* rhombohedral Sr₂NaKCl₆ in R3, #146, +2.25% strain along [11-20], no Poisson relaxation: HSEsol calculated energy band gap 6.4 eV